DFT results

r²SCAN predicts that Ca6WMoO12 (space group R-3) has a magnetic moment of 0.00 μB/atom.

GGA-PBE gives MnFe2Co2 (space group Cmcm) a largest atom-resolved magnetic moment of 2.17 μB, a μ_0M of 0.00 T, a Fermi-level spin polarization magnitude of 0.0 % and a magnetic energy difference ΔE = E_other − E_FM (lowest-energy other order) of -61 meV per magnetic atom.